First-principles data

La<sub>3</sub>Ag<sub>3</sub>Zn<sub>8</sub> (C2/m, No. 12), Ba<sub>La</sub> center (site 1 of 2), 1 in 6 by HSE06 hybrid DFT => D(E) averaged from about 0.4 eV below to about 0.4 eV above E<sub>F</sub> 0.431 states/eV per atom
Mg<sub>4</sub>RhAu<sub>2</sub>Ag (R-3m, No. 166) by HSE06 hybrid DFT => D(E) averaged from about 0.4 eV below to about 0.4 eV above E<sub>F</sub> 0.275 states/eV per atom
Y<sub>2</sub>BiO<sub>2</sub> (I4/mmm, No. 139) by HSE06 hybrid DFT => D(E) averaged from about 0.4 eV below to about 0.4 eV above E<sub>F</sub> 0.108 states/eV per atom
SrIr<sub>5</sub>Zn<sub>7</sub> (C2, No. 5), In<sub>Zn</sub> center (next to 5 Ir, 1 Sr and 4 Zn), 1 in 14 by DFT (PBEsol) => D(E) averaged from about 0.4 eV below to about 0.4 eV above E<sub>F</sub> 0.576 states/eV per atom
RuNi3InSi7 (Cmc21), far pair by HSE06 hybrid DFT => D(E) averaged from about 0.4 eV below to about 0.4 eV above E<sub>F</sub> 0.209 states/eV per atom
Pd<sub>3</sub>Tl<sub>2</sub>Se<sub>2</sub> (R-3m, No. 166), Te<sub>Se</sub> center, 1 in 8 by MS-B86bl => D(E) averaged from about 0.4 eV below to about 0.4 eV above E<sub>F</sub> 0.508 states/eV per atom
Zr2NbPt9 (P4/mmm), neutral Nb-on-Pt antisite (site 2 of 4), 24-atom cell by DFT (PBEsol) => D(E) averaged from about 0.4 eV below to about 0.4 eV above E<sub>F</sub> 0.579 states/eV per atom
Ti3Fe8Al (P3m1) by r2SCAN meta-GGA (remark: doubtful) => D(E) averaged from about 0.4 eV below to about 0.4 eV above E<sub>F</sub> 0.570 states/eV per atom, near-E<sub>F</sub> spin polarization -8.59 %, largest atomic spin magnetic moment 2.512 Bohr magnetons
TiSn3S5Se3 (P1), neutral S vacancy (site 3 of 5), 24-atom cell by HISS => D(E) averaged from about 0.4 eV below to about 0.4 eV above E<sub>F</sub> 0.085 states/eV per atom
Co20Al3B6 (Fm-3m), S substituting for B, 1 in 6 by DFT (PBEsol) => D(E) averaged from about 0.4 eV below to about 0.4 eV above E<sub>F</sub> 1.064 states/eV per atom, near-E<sub>F</sub> spin polarization -38.32 %, largest atomic spin magnetic moment 1.174 Bohr magnetons
Sr<sub>2</sub>CaLaIr (P4/mmm, No. 123) by r2SCAN meta-GGA => D(E) averaged from about 0.4 eV below to about 0.4 eV above E<sub>F</sub> 0.737 states/eV per atom
Ca2MnPt4Ga3 (P-4m2), neutral N interstitial, 30-atom cell by r2SCAN+rVV10 => D(E) averaged from about 0.4 eV below to about 0.4 eV above E<sub>F</sub> 0.376 states/eV per atom, near-E<sub>F</sub> spin polarization 2.90 %, total spin magnetic moment of the cell 12.4 Bohr magnetons
CoTl2GeO6 (R3), Pb substituting for Ge, 1 in 4 by r2SCAN meta-GGA => D(E) averaged from about 0.4 eV below to about 0.4 eV above E<sub>F</sub> 0.198 states/eV per atom, near-E<sub>F</sub> spin polarization -85.81 %, total spin magnetic moment of the cell 12.23 Bohr magnetons, largest atomic spin magnetic moment 2.640 Bohr magnetons
Rh3Co7 (P-6m2) by DFT-LDA => D(E) averaged from about 0.4 eV below to about 0.4 eV above E<sub>F</sub> 1.353 states/eV per atom, near-E<sub>F</sub> spin polarization -1.58 %, largest atomic spin magnetic moment 1.577 Bohr magnetons
A15 Mo<sub>3</sub>Pt (Pm-3n, No. 223), Li<sub>Pt</sub> center, 1 in 8 by SCAN+rVV10 => D(E) averaged from about 0.4 eV below to about 0.4 eV above E<sub>F</sub> 0.911 states/eV per atom
AgBrCl, neutral V<sub>Cl</sub> center in a sheet, 36-atom cell by DFT (PBEsol) => D(E) averaged from about 0.4 eV below to about 0.4 eV above E<sub>F</sub> 0.729 states/eV per atom
CaCu<sub>2</sub>O<sub>3</sub> (Pmmn, No. 59) by AM05 => D(E) averaged from about 0.4 eV below to about 0.4 eV above E<sub>F</sub> 0.286 states/eV per atom
BaSr<sub>3</sub>Cu<sub>2</sub> (C2/m, No. 12), Pd<sub>Cu</sub> center (site 2 of 2), 1 in 12 by DFT-LDA => D(E) averaged from about 0.4 eV below to about 0.4 eV above E<sub>F</sub> 0.699 states/eV per atom
Li<sub>4</sub>Cd<sub>4</sub>TiAg (P4/m, No. 83) by LDA (VWN) => D(E) averaged from about 0.4 eV below to about 0.4 eV above E<sub>F</sub> 0.579 states/eV per atom
NbPd14Zn (P4/mmm), neutral Pd vacancy (site 4 of 5), 32-atom cell by DFT (PBEsol) => D(E) averaged from about 0.4 eV below to about 0.4 eV above E<sub>F</sub> 0.989 states/eV per atom
Zr<sub>4</sub>CN<sub>3</sub> (P-1, No. 2) by r2SCAN meta-GGA => D(E) averaged from about 0.4 eV below to about 0.4 eV above E<sub>F</sub> 0.283 states/eV per atom
PdAl2 (Fm-3m), Ru substituting for Al, 1 in 32 by MS1 (remark: doubtful) => D(E) averaged from about 0.4 eV below to about 0.4 eV above E<sub>F</sub> 0.389 states/eV per atom
Sc3Te4 (P-1), I substituting for Te (4-fold site), 1 in 20 by DFT (PBEsol) => D(E) averaged from about 0.4 eV below to about 0.4 eV above E<sub>F</sub> 0.477 states/eV per atom
Cd<sub>2</sub>Cu<sub>3</sub>Si (P6<sub>3</sub>/mmc, No. 194) by TM (remark: doubtful) => D(E) averaged from about 0.4 eV below to about 0.4 eV above E<sub>F</sub> 0.224 states/eV per atom